First-principles data

Formula, Space group, Method, Remark, ΔE_mix vs. Imma Ca₃SiO and Imma Ba₃SiO [meV/atom]
orthorhombic Ba₅CaSi₂O₂, Imm2, DFT (r2SCAN), doubtful: the cell and its end members may not have kept one structure, 37.29